| formula | space group | system | method | remark | result | lab value |
|---|---|---|---|---|---|---|
| Ba₂SrMnS₄O₂ | I4/mmm, #139 | - | DFT-HSE06 | - | net magnetization 0.10 μB per atom | - |
| Sb3SeS2 | P1 | - | DFT (LDA) | doubtful: it includes the strain energy of another functional's geometry | mixing enthalpy with respect to Imm2 SbSe and Imm2 SbS 8.091 meV atom⁻¹ | - |
| (1 1 0)-oriented Cs₄CrTe₄ surface | I4̄2m, #121 | 15.9 Å slab | BEEF-vdW | - | net magnetization 0.22 μB per atom | - |
| SnGeSi₁₀ | P3m1, #156 | indium incorporated on the tin sublattice, 1-in-4 replacement | MACE-MPA-0 (machine-learned potential) | - | energy of substitution 0.37 eV | - |
| MgY₃Ag₄ | P4/mmm, #123 | indium incorporated on the silver sublattice, 1-in-16 replacement | DFT (LDA) | doubtful: it includes the strain energy of another functional's geometry | energy of substitution -0.39 eV | - |
| 1T-VSe₂ | P3̄m1, #164 | zirconium incorporated on the vanadium sublattice, 1-in-9 replacement | rev-vdW-DF2 | not the ground state; doubtful | energy of substitution -1.43 eV | - |
| CaPtP | Pmc2₁, #26 | - | r2SCAN+D3(BJ) | - | ΔE_f -1.30 eV atom⁻¹ | - |
| (0 0 1)-oriented CoPt₂ surface | I4₁/amd, #141 | 22.9 Å slab | MACE-MPA-0 (machine-learned potential) | - | surface energy 2.37 J/m^2 | - |
| ordered GaAs₀.₂₅Sb₀.₇₅ | Cm, #8 | neutral missing gallium atom (site 4 of 6), simulation box of 32 atoms | DFT-HSE06 | - | calculated maximum gap around the Fermi energy 0.405 eV; calculated occupied-unoccupied gap 0.000 eV | undoped GaAs0.25Sb0.75 (alloy, F-43m): band gap = 0.68 eV (polycrystal, 300 K, optical) |
| Na₅GaGe₂ | P2₁/m, #11 | neutral missing sodium atom (13-fold site), simulation box of 32 atoms | DFT-PBEsol | - | electronic DOS in a window of about ±0.4 eV centered on the Fermi energy 0.305 states/eV per atom | - |
| CaLaZn | I4mm | (100) surface, 9.0 Å film | DFT-r2SCAN | - | E_vac − E_F 3.02 eV | - |
| BaLa5Sb6 | C2/m | Hf substituting for La (site 3 of 3), 1 in 15 | DFT-r2SCAN | - | a-axis length 8.079 Å; b lattice parameter 14.01 Å; c-axis length 8.073 Å; average distance from the dopant site to its 6 nearest neighbors 3.036 Å; change in average atomic volume -1.949 % | - |